HSE06 predicts that ScCu4Sn in F-43m has an atomic volume of 15.0 Å³/atom.
PBEsol gives NaLaScNbO6 in R3 a C33 of 122.0 GPa, a C44 of 40.05 GPa, a largest normal-mode wavenumber at the simulation cell's Brillouin-zone center of 703.1 cm^-1, a Hill-averaged Poisson ratio of 0.297, a vL (polycrystal) of 5.678 km s⁻¹ and a transverse wave speed cT in a polycrystalline solid of 3.051 km s⁻¹.
r2SCAN gives HfSiC2 in P63mc a computed direct band gap of 1.449 eV.
r2SCAN+D3(BJ) gives ordered Zr0.5Ti2.5Te2 in Cmmm a computed band gap of 0.00 eV.
r2SCAN predicts that KSr2Nb3O10 in P4/mmm has an electron effective mass m* of 0.44 mₑ.
HSE06 predicts that ZrHgSe2 in R-3m has a computed direct band gap of 0.840 eV.
PBEsol predicts that SrMg2N2 in P-3m1 has an atomic volume of 14.3 Å³/atom.
PBEsol predicts that Li5NCl2 in Immm has a ΔEf of -1.16 eV per atom.
r2SCAN predicts that Cs2S2O5 in P1 has a ΔEf of -1.65 eV per atom. Experiment gives Cs2S2O5 (phase not stated) a formation enthalpy of -1521 kJ/mol, or -1.752 eV/atom (298 K).
HSE06 gives CdZn3S3Te in Cm (-1.5% uniaxial strain along [100]) a lattice parameter a of 14.82 angstrom, a cell length b of 4.022 angstrom, a c-axis lattice parameter of 6.996 angstrom, a density ρ of 4.746 g/cm³, an average distance from each atom to its closest neighbor of 2.433 angstrom and a distance from tellurium to the closest atom in its first coordination shell of 2.578 angstrom.
PBEsol predicts that LaRh2Zn3 in P6/mmm (+1% uniaxial strain along [1-100]) has an atomic volume of 17.1 Å³/atom.
HSE06 gives TiNb5In2 in I4/mmm a ΔEf of -0.06 eV per atom.
MACE-MPA-0 (machine-learned potential) gives In5AlP2As4 in R3 a K0 of 60 GPa.
r2SCAN+D4 predicts that Li2AgPSe2S2 in Fmm2 (remark: doubtful) has an electron effective mass m* of 0.54 mₑ.
HISS+SOC predicts that BaRhO6I in P312 (applied [11-20]–[0001] shear of +4.5%) has a computed band gap of 4.30 eV.
TASK predicts that ZrTe2S6 in C2/m ((001) in-plane biaxial strain of -3%, no out-of-plane cell relaxation) has a computed band gap of 1.24 eV.
OFR2 predicts that NiAs-type scandium monotelluride in P63/mmc has a D(E) averaged from about 0.2 eV below to about 0.2 eV above EF of 0.731 states/eV per atom and an average band velocity magnitude at EF of 3.525 10⁵ m/s.
PET-OMat-S (machine-learned potential) predicts that NbTaSi in I4/mmm has a largest normal-mode wavenumber at the simulation cell's Brillouin-zone center of 376.2 cm^-1.
r2SCAN gives In2Al2N3Sb in Pm ((100) biaxial strain, ε = +1.5%) (remark: without LO-TO splitting) an ω_max(Γ) of 699 cm^-1.
MACE-MPA-0+D3(BJ) (machine-learned potential) predicts that NaCa2SbO in P4/mmm (remark: without LO-TO splitting) has an ω_max(Γ) of 341 cm^-1.
r2SCAN+D3(BJ) gives Y3TaS7 in Cmcm a hole eff. mass (directional harmonic avg.) of 0.816 mₑ.
HSE06 predicts that Cr2AlB in P63/mmc (+1.6% uniaxial strain along [11-20], other dimensions held) has a computed band gap of 0.00 eV.
LDA gives TiS2 in P42/mnm (at 2 GPa) a min. optical phonon freq. at Γ (imag. as negative) of 40.07 cm^-1.
evGW@r2SCAN gives wurtzite cadmium selenide in P63mc (+2% uniaxial strain parallel to [1-100]) a computed band gap of 1.60 eV. When unstrained CdSe (P63mc) is measured, the band gap is 1.7 eV (300 K).